We ran r2SCAN + a Boltzmann size-effect model on the yttrium cobalt silicide YCoSi2 [Cmcm] (monocrystalline with (110) top facet, current flow in the plane of that facet and normal to [001], zero surface specularity) (remark: not checked against measurements; its bulk resistivity comes from a calculation that missed its lab check) and found that its resistivity of a 5 nm wide square wire at 295 K is 152 micro-ohm cm, its resistivity of a 10 nm wide square wire at 295 K is 110 micro-ohm cm and its resistivity of a 20 nm wide square wire at 295 K is 89.3 micro-ohm cm. When intermetallic LiIr3 [Imm2] (monocrystalline with (101) top facet, current flow in the plane of that facet and normal to [11-1], zero surface specularity) is calculated with r2SCAN + a Boltzmann size-effect model (remark: not checked against measurements; its bulk resistivity comes from a calculation that missed its lab check), the resistivity of a 5 nm wide square wire at 295 K is 35.7 micro-ohm cm, the resistivity of a 10 nm wide square wire at 295 K is 26.3 micro-ohm cm and the resistivity of a 20 nm wide square wire at 295 K is 21.6 micro-ohm cm. When monoclinic cobalt monogermanide (monocrystalline with (100) top facet, current flow in the plane of that facet and normal to [010], zero surface specularity) is calculated with r2SCAN + a Boltzmann size-effect model (remark: not checked against measurements; its bulk resistivity comes from a calculation that missed its lab check), the resistivity of a 5 nm wide square wire at 295 K is 71.2 micro-ohm cm, the resistivity of a 10 nm wide square wire at 295 K is 55.4 micro-ohm cm and the resistivity of a 20 nm wide square wire at 295 K is 46.3 micro-ohm cm.